Computed values

When a free-standing (100) film of 6 cation layers cut from monoclinic (P21/c) Hf0.5Zr0.5O2 (Hf and Zr in alternate planes, at +3% biaxial strain, bare) is calculated with r2SCAN+rVV10 (remark: not checked against measurements; the k-mesh can miss a band edge), the ionisation energy (mean of both faces) is 7.58 eV, the electron affinity (mean of both faces) is 3.68 eV and the calculated band gap (counting any surface states) is 3.89 eV.
We ran HSE06 on r2SCAN+rVV10 geometries on a free-standing (100) slab of tetragonal (P42/nmc) ZrO₂ with 8 cation layers (bare slab, Miller indices for a 3.6 × 3.6 × 5.2 Å cell) (remark: not checked against measurements; the film left that phase as it relaxed, and what it became depends on the search; the k-mesh can miss a band edge) and found that its ionisation energy (mean of both faces) is 6.69 eV, its electron affinity (mean of both faces) is 1.59 eV and its calculated band gap (counting any surface states) is 5.10 eV.
When a slab model of the orthorhombic Pca21 HfO₂ (001) surface (free-standing, 6 cation layers) (polar axis along c, under +3% biaxial strain, 1 OH⁻ adsorbed on the positive surface and 1 H⁺ on the negative surface per 28 Å² cell) is calculated with HSE06 on r2SCAN+rVV10 geometries (remark: this method missed its lab check; sensitive to the arrangement of H; the k-mesh can miss a band edge), the ionisation energy (from the bulk band edge, polarization's positive face) is 7.64 eV and the ionisation energy (from the bulk band edge, polarization's negative face) is 7.03 eV.